{"compound": "isolated slab with 6 metal-atom layers built from bulk antipolar Pbca HfO2 in the (100) orientation", "system": "indices for (a, b, c) = (10.0, 5.2, 5.0) Å, 2 HF(ads) per 26 Å² on each side", "method": "HSE06 on r2SCAN+rVV10 geometries", "remark": "not checked against measurements; sensitive to the arrangement of H", "abs. face-to-face vacuum-level offset [eV]": 0.00, "ionisation potential shift relative to the clean slab (measured from the bulk valence band maximum, averaged over the two faces) [eV]": 0.23}
{"compound": "free-standing (010) slab of polar orthorhombic (Pca21) Hf0.5Zr0.5O2 with 6 cation layers", "system": "Ps along c, interleaved Hf and Zr atomic layers, double-sided H2O adsorption, 3 per side per 27 Å² cell", "method": "r2SCAN on r2SCAN+rVV10 geometries", "remark": "not checked against measurements; some molecules are loosely bound and turn easily; sensitive to the arrangement of H", "abs. face-to-face vacuum-level offset [eV]": 0.01}
{"compound": "a free-standing (001) film of 6 cation layers cut from β (C2/m) Ga2O3", "system": "indexed on a 12.2 × 3.0 × 5.8 Å cell, 2×1 cell, with 1 H2O taken up on each face per 37 Å² cell", "method": "PBEsol on r2SCAN+rVV10 geometries", "remark": "not checked against measurements; sensitive to the arrangement of H", "abs. face-to-face vacuum-level offset [eV]": 0.00}
{"compound": "Pbcn ZrO2 (111) slab in vacuum (5 cation layers)", "system": "indices for (a, b, c) = (5.0, 5.6, 5.2) Å, 1 HF(ads) per 48 Å² on each side", "method": "LDA on r2SCAN+rVV10 geometries", "remark": "not checked against measurements; the Pbcn crystal isn't quite a minimum; it may have no barrier to the lower form; sensitive to the arrangement of H; only metastable", "abs. face-to-face vacuum-level offset [eV]": 0.00}
{"compound": "unsupported (101) slab of rutile TiO2 (space group P42/mnm) containing 6 cation layers", "system": "(2×1) surface cell of 50 Å², 5 H2O adsorbed per side", "method": "LDA on r2SCAN+rVV10 geometries", "remark": "not checked against measurements; some molecules are loosely bound and turn easily; sensitive to the arrangement of H", "abs. face-to-face vacuum-level offset [eV]": 0.23}
{"compound": "a free-standing (10-10) film of 6 cation layers cut from wurtzite (P63mc) GaN", "system": "2×1 cell, with 3 HF taken up on each face per 33 Å² cell", "method": "PBEsol on r2SCAN+rVV10 geometries", "remark": "not checked against measurements; some molecules are loosely bound and turn easily; sensitive to the arrangement of H", "abs. face-to-face vacuum-level offset [eV]": 0.00}
{"compound": "free-standing θ-Al2O3(001) slab (C2/m) with 6 cation layers", "system": "indices based on a 11.8 × 2.9 × 5.6 Å unit cell, 2×1 supercell, coverage of 3 H2O per 34 Å² on each side", "method": "LDA on r2SCAN+rVV10 geometries", "remark": "not checked against measurements; some molecules are loosely bound and turn easily; sensitive to the arrangement of H", "abs. face-to-face vacuum-level offset [eV]": 0.48}
{"compound": "freestanding ZnO thin film with (10-10) orientation and 6 cation layers derived from the wurtzite structure (P63mc)", "system": "(2×1) surface cell of 34 Å², 2 HF adsorbed per side", "method": "r2SCAN+rVV10", "remark": "not checked against measurements; sensitive to the arrangement of H", "abs. face-to-face vacuum-level offset [eV]": 0.01, "ionisation potential shift relative to the clean slab (measured from the bulk valence band maximum, averaged over the two faces) [eV]": 1.81}